DFT results

crystal	system	functional	remark	isotropic hyperfine coupling constant A$_{iso}$ of the 73Ge nucleus with the most spin density, charge state 0 [MHz]
a Ge dangling bond (backed by three Ge) near the interface of GeO2 on Ge(110)	0.7 Å into the Ge from interface 2	HSE06 hybrid DFT	one site in one model; this method missed its lab check	-180.1